DFT results

Calculations on Hf2TiCrN4 (I-4m2) with HSE06 yield a density of electronic states g(E) within roughly 0.2 eV on either side of the Fermi level of 0.271 states/eV per atom, a spin polarisation of the electronic states near the Fermi level of 15.46 % and a maximum site-projected spin moment of 2.998 μB.